First-principles data

Task: estimate the rev-vdW-DF2 result for CH2NH(ads) → CH2(ads) + NH(ads) on Ru(0001).
Answer: d_TS(C-N), breaking bond 1.88 angstrom, ν_imag of the transition state (magnitude, slab frozen) 644 cm^-1, transition-state net Bader charge of the adsorbate -0.71 e and zero-point energy correction to the forward activation energy -0.13 eV

Task: estimate the rev-vdW-DF2 result for the surface reaction CH2NH2_ads → CH2_ads + NH2_ads on TaSi2(10-12), Si termination.
Answer: d_TS(C-N), breaking bond 2.08 angstrom, ν_imag of the transition state (magnitude, slab frozen) 385 cm^-1, transition-state net Bader charge of the adsorbate -0.87 e and zero-point energy correction to the forward activation energy -0.14 eV

Task: estimate the rev-vdW-DF2 result for the surface reaction CNH2_ads → NH2_ads + C_ads at the Hf/N-terminated (100) surface of HfN (remark: the program warned about an electronic state).
Answer: d_TS(C-N), breaking bond 2.10 angstrom, ν_imag of the transition state (magnitude, slab frozen) 336 cm^-1, transition-state net Bader charge of the adsorbate -0.72 e and zero-point energy correction to the forward activation energy -0.08 eV

Task: estimate the rev-vdW-DF2 result for the surface reaction CH3N(CH3)CH2CHN(CH2)CH2_ads → CH2CHN(CH2)CH2_ads + N(CH3)2_ads on NiSi2(111), Si termination.
Answer: d_TS(C-N), breaking bond 2.14 angstrom, ν_imag of the transition state (magnitude, slab frozen) 378 cm^-1, transition-state net Bader charge of the adsorbate -1.45 e and zero-point energy correction to the forward activation energy -0.08 eV

Q: What does rev-vdW-DF2 give for the reaction CHNH2* → NH2* + CH* on Mo(110)?
A: The d_TS(C-N), breaking bond is 1.93 angstrom, the ν_imag of the transition state (magnitude, slab frozen) is 491 cm^-1, the transition-state net Bader charge of the adsorbate is -0.91 e and the zero-point energy correction to the forward activation energy is -0.08 eV.

Q: What does rev-vdW-DF2 give for breakdown of CNH already adsorbed on Si-terminated NbSi2(10-12) into NH* and adsorbed C?
A: The d_TS(C-N), breaking bond is 2.05 angstrom, the ν_imag of the transition state (magnitude, slab frozen) is 332 cm^-1, the transition-state net Bader charge of the adsorbate is -2.47 e and the zero-point energy correction to the forward activation energy is -0.10 eV.

Q: What does rev-vdW-DF2 give for CCN* → C2* + N* on the Si-terminated C54-TiSi2(111) surface (remark: the surface itself rearranges; a much lower path may exist)?
A: The d_TS(C-N), breaking bond is 1.82 angstrom, the ν_imag of the transition state (magnitude, slab frozen) is 476 cm^-1, the transition-state net Bader charge of the adsorbate is -3.69 e and the zero-point energy correction to the forward activation energy is -0.05 eV.

Task: estimate the rev-vdW-DF2 result for the reaction HCN* → CH* + N* on Si-terminated HfSi(210) (axes b < c < a).
Answer: d_TS(C-N), breaking bond 2.03 angstrom, ν_imag of the transition state (magnitude, slab frozen) 476 cm^-1, transition-state net Bader charge of the adsorbate -2.57 e and zero-point energy correction to the forward activation energy -0.05 eV

Q: What does rev-vdW-DF2 give for the reaction CN* → C* + N* on Al/Ni-terminated NiAl(110) precovered with 10.7 O per nm² (in-plane cell area 0.94 nm²) (remark: the surface itself rearranges)?
A: The d_TS(C-N), breaking bond is 1.96 angstrom, the ν_imag of the transition state (magnitude, slab frozen) is 398 cm^-1, the transition-state net Bader charge of the adsorbate is -3.14 e and the zero-point energy correction to the forward activation energy is -0.05 eV.

Task: estimate the rev-vdW-DF2 result for CCN(ads) → C2(ads) + N(ads) on Si-terminated IrSi(011) (axes b < a < c) (remark: a much lower path may exist).
Answer: d_TS(C-N), breaking bond 2.06 angstrom, ν_imag of the transition state (magnitude, slab frozen) 454 cm^-1, transition-state net Bader charge of the adsorbate -1.53 e and zero-point energy correction to the forward activation energy -0.06 eV

Task: estimate the rev-vdW-DF2 result for breakdown of CNH2 already adsorbed on Si-terminated Mo3Si(110) into NH2* and adsorbed C.
Answer: d_TS(C-N), breaking bond 1.98 angstrom, ν_imag of the transition state (magnitude, slab frozen) 351 cm^-1, transition-state net Bader charge of the adsorbate -1.45 e and zero-point energy correction to the forward activation energy -0.10 eV

Q: What does rev-vdW-DF2 give for *CH2NCH → *CH2N + *CH on the Si-terminated (112) facet of tetragonal-phase MoSi2 (remark: the surface itself rearranges)?
A: The d_TS(C-N), breaking bond is 2.22 angstrom, the ν_imag of the transition state (magnitude, slab frozen) is 397 cm^-1, the transition-state net Bader charge of the adsorbate is -2.86 e and the zero-point energy correction to the forward activation energy is -0.09 eV.

Q: What does rev-vdW-DF2 give for the reaction CHNH* → CH* + NH* on Co(0001) (remark: the saddle has no imaginary mode on a rigid slab)?
A: The d_TS(C-N), breaking bond is 1.95 angstrom, the transition-state net Bader charge of the adsorbate is -0.97 e and the zero-point energy correction to the forward activation energy is -0.07 eV.

Q: What does rev-vdW-DF2 give for the reaction HCN* → CH* + N* on Si-terminated ZrSi2(021) (axes c < a < b)?
A: The d_TS(C-N), breaking bond is 2.16 angstrom, the ν_imag of the transition state (magnitude, slab frozen) is 219 cm^-1, the transition-state net Bader charge of the adsorbate is -2.56 e and the zero-point energy correction to the forward activation energy is -0.09 eV.

Q: What does rev-vdW-DF2 give for the reaction CH3N(CH3)CH2CHCH2* → N(CH3)2* + CH2CHCH2* on Al-terminated θ-CuAl2(001)?
A: The d_TS(C-N), breaking bond is 2.16 angstrom, the ν_imag of the transition state (magnitude, slab frozen) is 287 cm^-1, the transition-state net Bader charge of the adsorbate is -1.56 e and the zero-point energy correction to the forward activation energy is -0.11 eV.

Task: estimate the rev-vdW-DF2 result for CH3NH(ads) → CH3(ads) + NH(ads) on W(110).
Answer: d_TS(C-N), breaking bond 1.93 angstrom, ν_imag of the transition state (magnitude, slab frozen) 668 cm^-1, transition-state net Bader charge of the adsorbate -0.75 e and zero-point energy correction to the forward activation energy -0.13 eV

Task: estimate the rev-vdW-DF2 result for the splitting of surface-bound CH3NH2 into surface-bound CH3 and NH2 on the Si-terminated (210) face of TiSi (b shortest, a longest).
Answer: d_TS(C-N), breaking bond 1.92 angstrom, ν_imag of the transition state (magnitude, slab frozen) 444 cm^-1, transition-state net Bader charge of the adsorbate -0.46 e and zero-point energy correction to the forward activation energy -0.19 eV

Q: What does rev-vdW-DF2 give for the reaction CH3NH2* → CH3* + NH2* on Co/Si-terminated CoSi2(110)?
A: The d_TS(C-N), breaking bond is 1.96 angstrom, the ν_imag of the transition state (magnitude, slab frozen) is 632 cm^-1, the transition-state net Bader charge of the adsorbate is -0.30 e and the zero-point energy correction to the forward activation energy is -0.14 eV.

Q: What does rev-vdW-DF2 give for cleavage of nitrogen from surface-bound (CH3)3CN, with CH3C(CH3)CH3 and N both staying adsorbed, on tetragonal WSi2(112) terminated by silicon (remark: the saddle is mainly another motion than the bond's breaking)?
A: The d_TS(C-N), breaking bond is 2.89 angstrom, the ν_imag of the transition state (magnitude, slab frozen) is 57 cm^-1, the transition-state net Bader charge of the adsorbate is -1.76 e and the zero-point energy correction to the forward activation energy is -0.13 eV.

Task: estimate the rev-vdW-DF2 result for cleavage of nitrogen from surface-bound HCN, with CH and N both staying adsorbed, on RuAl(100) terminated by aluminum.
Answer: d_TS(C-N), breaking bond 2.03 angstrom, ν_imag of the transition state (magnitude, slab frozen) 443 cm^-1, transition-state net Bader charge of the adsorbate -2.91 e and zero-point energy correction to the forward activation energy -0.09 eV

Task: estimate the rev-vdW-DF2 result for the reaction CNH2* → NH2* + C* on Si-terminated PtSi(011) (axes b < a < c) (remark: the surface itself rearranges; a much lower path may exist).
Answer: d_TS(C-N), breaking bond 2.14 angstrom, ν_imag of the transition state (magnitude, slab frozen) 351 cm^-1, transition-state net Bader charge of the adsorbate -1.39 e and zero-point energy correction to the forward activation energy -0.07 eV

Task: estimate the rev-vdW-DF2 result for CH3N* -> CH3* + N* on RhSi(011) with the MnP structure, Si-terminated, in the b < a < c setting.
Answer: d_TS(C-N), breaking bond 2.04 angstrom, ν_imag of the transition state (magnitude, slab frozen) 456 cm^-1, transition-state net Bader charge of the adsorbate -1.16 e and zero-point energy correction to the forward activation energy -0.08 eV

Task: estimate the rev-vdW-DF2 result for the CH2C(CH2)NC(CH3)NCCH2* → CH3C(N)NC(CH2)CH2* + CH2C* reaction on nickel-terminated δ-Ni2Si(100) (axes b < a < c).
Answer: d_TS(C-N), breaking bond 2.02 angstrom, ν_imag of the transition state (magnitude, slab frozen) 235 cm^-1, transition-state net Bader charge of the adsorbate -1.47 e and zero-point energy correction to the forward activation energy -0.09 eV

Q: What does rev-vdW-DF2 give for CH2N* → CH2* + N* on Co/Si-terminated CoSi(100)?
A: The d_TS(C-N), breaking bond is 2.21 angstrom, the ν_imag of the transition state (magnitude, slab frozen) is 200 cm^-1, the transition-state net Bader charge of the adsorbate is -1.89 e and the zero-point energy correction to the forward activation energy is -0.09 eV.

Q: What does rev-vdW-DF2 give for the surface reaction CH3NCH_ads → CH3N_ads + CH_ads on Al3Ta(110), Al termination?
A: The d_TS(C-N), breaking bond is 2.05 angstrom, the ν_imag of the transition state (magnitude, slab frozen) is 365 cm^-1, the transition-state net Bader charge of the adsorbate is -2.36 e and the zero-point energy correction to the forward activation energy is -0.10 eV.

Task: estimate the rev-vdW-DF2 result for the reaction CH3C(N)NCH(CH)CH2* → CH3C(N)N* + CH2CHCH* on Al/Co-terminated CoAl(110).
Answer: d_TS(C-N), breaking bond 2.10 angstrom, ν_imag of the transition state (magnitude, slab frozen) 260 cm^-1, transition-state net Bader charge of the adsorbate -2.76 e and zero-point energy correction to the forward activation energy -0.08 eV

Q: What does rev-vdW-DF2 give for the reaction CH3NH* → CH3* + NH* on Al/Ir-terminated IrAl(110) (remark: a lower path, on which other bonds change too, may exist)?
A: The d_TS(C-N), breaking bond is 2.04 angstrom, the ν_imag of the transition state (magnitude, slab frozen) is 630 cm^-1, the transition-state net Bader charge of the adsorbate is -1.00 e and the zero-point energy correction to the forward activation energy is -0.14 eV.

Q: What does rev-vdW-DF2 give for the elementary step CH3NH2* → CH3* + NH2* on the Mo/N termination of β-Mo2N(001)?
A: The d_TS(C-N), breaking bond is 1.95 angstrom, the ν_imag of the transition state (magnitude, slab frozen) is 721 cm^-1, the transition-state net Bader charge of the adsorbate is -0.28 e and the zero-point energy correction to the forward activation energy is -0.18 eV.

Task: estimate the rev-vdW-DF2 result for cleavage of nitrogen from surface-bound HCN, with CH and N both staying adsorbed, on Mo5Si3(110) terminated by silicon.
Answer: d_TS(C-N), breaking bond 1.86 angstrom, ν_imag of the transition state (magnitude, slab frozen) 482 cm^-1, transition-state net Bader charge of the adsorbate -2.07 e and zero-point energy correction to the forward activation energy -0.06 eV

Q: What does rev-vdW-DF2 give for the reaction CNH* → NH* + C* on Ni/Si-terminated NiSi(010) (axes b < a < c)?
A: The d_TS(C-N), breaking bond is 2.06 angstrom, the ν_imag of the transition state (magnitude, slab frozen) is 274 cm^-1, the transition-state net Bader charge of the adsorbate is -2.33 e and the zero-point energy correction to the forward activation energy is -0.06 eV.

Task: estimate the rev-vdW-DF2 result for CH3C(C)(CH3)NH2(ads) → CH3C(C)CH3(ads) + NH2(ads) on Ni(111).
Answer: d_TS(C-N), breaking bond 2.04 angstrom, ν_imag of the transition state (magnitude, slab frozen) 456 cm^-1, transition-state net Bader charge of the adsorbate -0.43 e and zero-point energy correction to the forward activation energy -0.11 eV

Task: estimate the rev-vdW-DF2 result for the bond scission of adsorbed CH2N that gives CH2* and N* on copper (111).
Answer: d_TS(C-N), breaking bond 2.18 angstrom, ν_imag of the transition state (magnitude, slab frozen) 275 cm^-1, transition-state net Bader charge of the adsorbate -1.09 e and zero-point energy correction to the forward activation energy -0.09 eV